Computed values

B2GP-PLYP-D3(BJ)//ωB97X-D3(BJ) predicts that the gas-phase dissociation RhCl2Br → RhCl2 + Br (remark: not checked against measurements; a ground state's spin is unsure) has a bond strength (BDE, 0 K) of 1.88 eV.

r2SCAN-D4//ωB97X-D3(BJ) gives the splitting of a free Ge<sub>2</sub>H<sub>6</sub> molecule into neutral GeH<sub>2</sub>(GeH<sub>3</sub>) and H fragments (remark: not checked against measurements) a bond strength (BDE, 0 K) of 3.37 eV.

CCSD(T)//ωB97X-D3(BJ) predicts that the gas-phase dissociation MoO2(OEt) → MoO(OEt) + O (remark: not checked against measurements; some of this molecule's thresholds have a large triples correction) has a bond strength (BDE, 0 K) of 6.44 eV.

B2GP-PLYP-D3(BJ)//ωB97X-D3(BJ) predicts that the gas-phase dissociation TiEtCl3 → TiCl3 + C2H5 (remark: not checked against measurements) has a bond strength (BDE, 0 K) of 2.24 eV.

B2GP-PLYP-D3(BJ)//ωB97X-D3(BJ) predicts that the gas-phase dissociation SiH2(NCMe) → SiH(NCMe) + H (NCMe: acetonitrile) (remark: not checked against measurements) has a bond strength (BDE, 0 K) of 3.07 eV.

PBE0-D3(BJ)//ωB97X-D3(BJ) gives the splitting of a free SeCl(SH) molecule into neutral Se(SH) and Cl fragments (remark: not checked against measurements) a bond strength (BDE, 0 K) of 2.42 eV.

CCSD(T)//ωB97X-D3(BJ) gives the gas-phase dissociation In(allyl)2 → In(allyl) + allyl (remark: not checked against measurements; a structure keeps a stray imaginary mode) a bond strength (BDE, 0 K) of 0.31 eV.

r2SCAN-D4//ωB97X-D3(BJ) predicts that the gas-phase dissociation n-C3F7OCH3 → CH3OCFCF2CF3 + F (parent molecule: heptafluoropropyl methyl ether) (remark: not checked against measurements) has a bond strength (BDE, 0 K) of 5.01 eV.

CCSD(T)//ωB97X-D3(BJ) predicts that the reaction PdBr(g) → Pd(g) + Br(g) (remark: not checked against measurements; includes a large, rough spin-orbit shift) has a bond strength (BDE, 0 K) of 2.41 eV.

r2SCAN-D4//ωB97X-D3(BJ) gives the reaction AlCl(NiPr2)(g) → Al(NiPr2)(g) + Cl(g) (remark: not checked against measurements) a bond strength (BDE, 0 K) of 3.61 eV.

CCSD(T)//ωB97X-D3(BJ) gives the Ta + OH dissociation channel of the isolated Ta(OH) molecule (remark: not checked against measurements; includes a large, rough spin-orbit shift; spin-contaminated; an atom's spin-orbit lowering may be too small) a bond strength (BDE, 0 K) of 4.79 eV.

r2SCAN-D4//ωB97X-D3(BJ) gives the reaction Rh(SiH<sub>3</sub>)(CO)<sub>4</sub>(g) → Rh(CO)<sub>4</sub>(g) + SiH<sub>3</sub>(g) (remark: not checked against measurements) a bond strength (BDE, 0 K) of 2.54 eV.

PBE0-D3(BJ)//ωB97X-D3(BJ) gives the gas-phase dissociation SnMe(SiH3) → Sn(SiH3) + CH3 (remark: not checked against measurements) a bond strength (BDE, 0 K) of 2.23 eV.

PBE0-D3(BJ)//ωB97X-D3(BJ) predicts that the splitting of a free RuOI molecule into neutral RuO and I fragments (remark: not checked against measurements; a ground state's spin is unsure) has a bond strength (BDE, 0 K) of 2.55 eV.

ωB97M-V//ωB97X-D3(BJ) predicts that the splitting of a free WFCl molecule into neutral WCl and F fragments (remark: not checked against measurements; includes a large, rough spin-orbit shift; a ground state's spin is unsure) has a bond strength (BDE, 0 K) of 6.24 eV.

PBE0-D3(BJ)//ωB97X-D3(BJ) predicts that the splitting of a free CoF<sub>2</sub>(NH<sub>2</sub>) molecule into neutral CoF(NH<sub>2</sub>) and F fragments (remark: not checked against measurements) has a bond strength (BDE, 0 K) of 3.42 eV.

CCSD(T)//ωB97X-D3(BJ) gives the gas-phase dissociation GeMeI3 → GeI3 + CH3 (remark: not checked against measurements) a bond strength (BDE, 0 K) of 3.01 eV.

B2GP-PLYP-D3(BJ)//ωB97X-D3(BJ) predicts that the splitting of a free TiF(NH<sub>3</sub>) molecule into neutral Ti(NH<sub>3</sub>) and F fragments (remark: not checked against measurements; a ground state's spin is unsure) has a bond strength (BDE, 0 K) of 6.04 eV.

B2GP-PLYP-D3(BJ)//ωB97X-D3(BJ) predicts that the gas-phase dissociation GeH2(NMe3) → GeH(NMe3) + H (remark: not checked against measurements) has a bond strength (BDE, 0 K) of 2.95 eV.

PBE0-D3(BJ)//ωB97X-D3(BJ) predicts that the gas-phase dissociation SnH2Et2 → SnHEt2 + H (remark: not checked against measurements) has a bond strength (BDE, 0 K) of 3.09 eV.

r2SCAN-D4//ωB97X-D3(BJ) gives the splitting of a free SbO<sub>2</sub>Br molecule into neutral SbOBr and O fragments (remark: not checked against measurements) a bond strength (BDE, 0 K) of 2.39 eV.

PBE0-D3(BJ)//ωB97X-D3(BJ) predicts that the gas-phase dissociation SnHMe2 → SnHMe + CH3 (remark: not checked against measurements) has a bond strength (BDE, 0 K) of 1.74 eV.

ωB97M-V//ωB97X-D3(BJ) gives the gas-phase dissociation MnCpF → MnF + Cp (remark: not checked against measurements) a bond strength (BDE, 0 K) of 3.35 eV.

PBE0-D3(BJ)//ωB97X-D3(BJ) predicts that the gas-phase dissociation Fe(C4H6)(CO)3 → Fe(C4H6)(CO)2 + CO (ligand: butadiene) (remark: not checked against measurements; the double hybrid and the other functionals disagree; a ground state's spin is unsure) has a bond strength (BDE, 0 K) of 1.75 eV.

r2SCAN-D4//ωB97X-D3(BJ) gives the splitting of a free ReO<sub>3</sub>Cl molecule into neutral ReO<sub>3</sub> and Cl fragments (remark: not checked against measurements) a bond strength (BDE, 0 K) of 4.39 eV.

B2GP-PLYP-D3(BJ)//ωB97X-D3(BJ) gives the gas-phase dissociation ReO2(OMe) → ReO2 + OCH3 (remark: not checked against measurements) a bond strength (BDE, 0 K) of 5.05 eV.

r2SCAN-D4//ωB97X-D3(BJ) predicts that the gas-phase dissociation SiH3CH2SiH2Me → SiH3CH2SiHCH3 + H (parent molecule: 1,3-disilabutane) (remark: not checked against measurements) has a bond strength (BDE, 0 K) of 3.74 eV.

r2SCAN-D4//ωB97X-D3(BJ) gives the reaction Mo(CO)2(PF3)(g) → Mo(CO)2(g) + PF3(g) (remark: not checked against measurements; a ground state's spin is unsure) a bond strength (BDE, 0 K) of 2.53 eV.

ωB97M-V//ωB97X-D3(BJ) gives the reaction FeCl(CO)<sub>2</sub>(g) → FeCl(CO)(g) + CO(g) (remark: not checked against measurements; a ground state's spin is unsure) a bond strength (BDE, 0 K) of 0.75 eV.

PBE0-D3(BJ)//ωB97X-D3(BJ) predicts that the splitting of a free Ti(SiH<sub>3</sub>)Cl<sub>3</sub> molecule into neutral Ti(SiH<sub>3</sub>)Cl<sub>2</sub> and Cl fragments (remark: not checked against measurements) has a bond strength (BDE, 0 K) of 4.23 eV.

ωB97M-V//ωB97X-D3(BJ) predicts that the gas-phase dissociation AsH(iPr) → As(iPr) + H (remark: not checked against measurements) has a bond strength (BDE, 0 K) of 2.93 eV.

B2GP-PLYP-D3(BJ)//ωB97X-D3(BJ) predicts that the splitting of a free SnH<sub>2</sub>(AsH<sub>3</sub>) molecule into neutral SnH(AsH<sub>3</sub>) and H fragments (remark: not checked against measurements) has a bond strength (BDE, 0 K) of 2.59 eV.